Simulation summary

LuIr3B2 in P6/mmm, No. 191 by r2SCAN -> worst-axis ρ_0λ 25.5 ×10⁻¹⁶ Ω m²
LaAu4Al8Si in P4mm, No. 99 by r2SCAN -> worst-axis ρ_0λ 52.1 ×10⁻¹⁶ Ω m²
MgB in R-3m, No. 166 by r2SCAN -> worst-axis ρ_0λ 17.6 ×10⁻¹⁶ Ω m²
Y5Pd4Au in P4/mmm, No. 123 by r2SCAN -> worst-axis ρ_0λ 11.6 ×10⁻¹⁶ Ω m²
TbZrSb in I4/mmm, No. 139 by r2SCAN+rVV10 -> worst-axis ρ_0λ 24.7 ×10⁻¹⁶ Ω m²
TiMo7 in P4/mmm, No. 123 by r2SCAN -> worst-axis ρ_0λ 9.03 ×10⁻¹⁶ Ω m²
Cu2Au4Zn5 in P2/m by r2SCAN -> worst-axis ρ_0λ 14.7 ×10⁻¹⁶ Ω m²
Th2Zn17 in R-3m by r2SCAN -> worst-axis ρ_0λ 24.1 ×10⁻¹⁶ Ω m²
Sc6GeAs2S3 in C2/m, No. 12 by r2SCAN -> worst-axis ρ_0λ 20.7 ×10⁻¹⁶ Ω m²
Ba2Cu3ZnGe4 in P-4m2 by r2SCAN -> worst-axis ρ_0λ 33.6 ×10⁻¹⁶ Ω m²
HfPdAg in C2/m, No. 12 by r2SCAN -> worst-axis ρ_0λ 19.8 ×10⁻¹⁶ Ω m²
Cr2RhIr in Pmm2 by r2SCAN -> worst-axis ρ_0λ 18.5 ×10⁻¹⁶ Ω m²
Sc3Co2Pt in P4/mmm, No. 123 by r2SCAN -> worst-axis ρ_0λ 17.3 ×10⁻¹⁶ Ω m², charge-current spin polarization P_j 51 %
NbMo7 in P4/mmm, No. 123 by r2SCAN -> worst-axis ρ_0λ 9.44 ×10⁻¹⁶ Ω m²
ZrW3Fe8 in P3m1 by r2SCAN -> worst-axis ρ_0λ 21.2 ×10⁻¹⁶ Ω m², charge-current spin polarization P_j -25 %
Rb2NaNiBr6 in R-3m, No. 166 by r2SCAN+U+rVV10 -> worst-axis ρ_0λ 256 ×10⁻¹⁶ Ω m²
CaNb3S6 in P6_322, No. 182 by r2SCAN -> worst-axis ρ_0λ 139 ×10⁻¹⁶ Ω m²
BaPtAuAs2 in P4/nmm by r2SCAN -> worst-axis ρ_0λ 48.0 ×10⁻¹⁶ Ω m²
BaGaAsF in P4/nmm by r2SCAN -> worst-axis ρ_0λ 740 ×10⁻¹⁶ Ω m²
BaCa2Ga2 in C2/m, No. 12 by r2SCAN -> worst-axis ρ_0λ 44.9 ×10⁻¹⁶ Ω m², charge-current spin polarization P_j 9 %
NbPdBi in I4/mmm, No. 139 by r2SCAN -> worst-axis ρ_0λ 32.9 ×10⁻¹⁶ Ω m²
Ta6NiRh5 in Immm, No. 71 by r2SCAN -> worst-axis ρ_0λ 8.74 ×10⁻¹⁶ Ω m²
PtAu5 in Cmmm, No. 65 by r2SCAN -> worst-axis ρ_0λ 11.2 ×10⁻¹⁶ Ω m²
Pd8Sn2Bi in C2/m by r2SCAN -> worst-axis ρ_0λ 16.2 ×10⁻¹⁶ Ω m²
Mg2Au4Al3 in Cmce, No. 64 by r2SCAN -> worst-axis ρ_0λ 18.3 ×10⁻¹⁶ Ω m²
TaNiRhPd in Pmmm by r2SCAN -> worst-axis ρ_0λ 40.0 ×10⁻¹⁶ Ω m²
YbCuSb2 in P4/nmm by r2SCAN -> worst-axis ρ_0λ 32.2 ×10⁻¹⁶ Ω m²
YMg6Zn2 in P4/mmm, No. 123 by r2SCAN -> worst-axis ρ_0λ 14.7 ×10⁻¹⁶ Ω m²
FeNi2Pt3 in Cmmm by r2SCAN -> worst-axis ρ_0λ 13.0 ×10⁻¹⁶ Ω m², charge-current spin polarization P_j 58 %
Co2Pd2Pt in Immm by r2SCAN -> worst-axis ρ_0λ 12.2 ×10⁻¹⁶ Ω m², charge-current spin polarization P_j 32 %
HfZr3 in Pmm2, No. 25 by r2SCAN -> worst-axis ρ_0λ 16.9 ×10⁻¹⁶ Ω m²
Ti3Bi in P2_1/m, No. 11 by r2SCAN -> worst-axis ρ_0λ 34.3 ×10⁻¹⁶ Ω m²